crystal  symmetry  case  method  remark  valence band maximum below the vacuum level [eV]
calcium lead sulfide (CaPb4S5)  Immm, orthorhombic  (0 1 0)-oriented surface, slab thickness = 8.8 Å  DFT (LDA)  -  4.69
dilead trioxide (Pb2O3)  R-3, rhombohedral  (11-20)-oriented surface, slab thickness = 11.5 Å  optPBE-vdW  -  6.12
CdCa2AsSb  Cmc21, orthorhombic  (1 0 0)-oriented surface, slab thickness = 6.6 Å  WC  -  3.81
yttrium(III) oxide (Y2O3)  -  (001) thin film, thickness of about 13 Å, with substitution of the outermost Y by Sc  hybrid DFT (HSE06)  -  6.24
ZnCu2GeS2Se2  Pmn21, orthorhombic  (0 1 0)-oriented surface, slab thickness = 13.2 Å  DFT (LDA)  -  5.15
Hg3SeTe2  I-4m2, tetragonal  (1 0 0)-oriented surface, slab thickness = 6.8 Å  DFT-PBEsol  -  4.96
sodium cyanamide (Na2CN2)  C2/m, monoclinic  (1 0 0)-oriented surface, slab thickness = 9.5 Å  DFT-PBEsol  -  4.17
TaOI2  -  free-standing 2D crystal  hybrid DFT (HSE06)  -  5.64
InSb5Te9  Cm, monoclinic  free-standing 2D crystal, 2 monolayers  rVV10  doubtful  5.14
lanthanum cobalt nitride (LaCoN3)  C2/m, monoclinic  (0 1 0)-oriented surface, slab thickness = 4.0 Å  BLYP  -  2.86
palladium(II,IV) fluoride (PdF3)  P321, trigonal  (10-10)-oriented surface, slab thickness = 6.3 Å  DFT (r2SCAN)  -  8.27
zirconium palladium oxide (ZrPd2O6)  P-31m, trigonal  (11-20)-oriented surface, slab thickness = 10.2 Å  r2SCAN+D3(BJ)  -  6.87
AlBaGeF  P4/nmm, tetragonal  (1 0 1)-oriented surface, slab thickness = 3.9 Å  DFT-PBEsol  -  3.38
BiPbO2Cl  Cmcm, orthorhombic  (1 1 0)-oriented surface, slab thickness = 10.2 Å  DFT (r2SCAN)  -  5.53
rubidium selenide (Rb2Se5)  C2/m, monoclinic  (0 1 0)-oriented surface, slab thickness = 21.2 Å  hybrid DFT (HSE06)  -  4.67
TeSe2  C2, monoclinic  free-standing 2D crystal, 5 monolayers  r2SCAN+D3(BJ)  -  5.19
AlIn3N3P  P3m1, trigonal  (11-20)-oriented surface, slab thickness = 8.9 Å  HSE12  doubtful: this k-mesh is coarse for a metal  5.15
Sn2GeSiO8  Imm2, orthorhombic  (0 1 0)-oriented surface, slab thickness = 9.7 Å  DFT (r2SCAN)  -  7.40
TlK2PO4  Imm2, orthorhombic  (1 0 0)-oriented surface, slab thickness = 5.7 Å  hybrid DFT (HSE06)  -  4.13
sodium yttrium thallium chloride (NaYTl2Cl6)  R-3, rhombohedral  (11-20)-oriented surface, slab thickness = 15.0 Å  HISS  -  7.98
tin selenide (SnSe5)  C2/m, monoclinic  free-standing 2D crystal, 4 monolayers  rVV10  -  5.88
Bi3SbS6  Cmc21  (110) surface, 8.5 Å film  r2SCAN+D3(BJ)  -  5.43
AgLaOSe  P4/nmm, tetragonal  (1 0 1)-oriented surface, slab thickness = 11.2 Å  r2SCAN+D3(BJ)-ATM  -  3.17
vanadium aluminum selenide (V4AlSe8)  F-43m, cubic  (0 0 1)-oriented surface, slab thickness = 5.0 Å  DFT-PBEsol  -  5.05
silver nickel oxide (AgNiO2)  C2/m, monoclinic  (1 0 0)-oriented surface, slab thickness = 15.6 Å  hybrid DFT (HSE06)  doubtful: this k-mesh is coarse for a metal  6.10
Cs2AgCuBr6  I4/mmm  (100) surface, 11.1 Å film  DFT-PBEsol  -  6.10
Al3InPAs3  R3m, rhombohedral  (11-20)-oriented surface, slab thickness = 8.1 Å  DFT (r2SCAN)  -  5.63
barium calcium sulfide (Ba2CaS3)  Immm, orthorhombic  (1 0 0)-oriented surface, slab thickness = 8.6 Å  DFT-PBEsol  -  4.02
GaInSeTe  P63mc, hexagonal  free-standing 2D crystal, 3 monolayers  r2SCAN+D3(BJ)  doubtful  5.87
cesium thallium fluoride (CsTlF2)  C2/m, monoclinic  (0 0 1)-oriented surface, slab thickness = 16.2 Å  DFT (LDA)  -  5.64
InAl3As2Sb2  R3m  (11-20) surface, 4.3 Å film  DFT-PBEsol  -  5.27
AlIn4N3P2  R3m, rhombohedral  (11-20)-oriented surface, slab thickness = 7.3 Å  BEEF-vdW  -  5.35